Task: estimate the DFT-HSE06 result for Be on C's site next to Be on C's site in C [Fd-3m] (charge +1, spin 1/2, about Cs symmetry, nucleus: C with 4 C at 1.54 to 1.56 Å, 2.46 Å from the atom with the most spin).
Answer: A(¹³C) principal value (smallest in magnitude) 8.21 MHz, intermediate-magnitude principal value of the ¹³C hyperfine tensor 8.68 MHz, ¹³C hyperfine tensor eigenvalue with the largest absolute value 19.7 MHz and core polarisation term of the ¹³C isotropic HFCC -3.86 MHz

Q: What does DFT-HSE06 give for a B–B defect pair (B_Si–B_Si) in 3C-SiC (3C polytype, charge -1, spin 1/2, about Cs symmetry, nucleus: C with 1 B at 1.79 Å and 3 Si at 1.88 Å, 2.72 Å from the atom with the most spin)?
A: The A(¹³C) principal value (smallest in magnitude) is 38.8 MHz, the intermediate-magnitude principal value of the ¹³C hyperfine tensor is 39.0 MHz, the ¹³C hyperfine tensor eigenvalue with the largest absolute value is 58.1 MHz and the core polarisation term of the ¹³C isotropic HFCC is -6.29 MHz.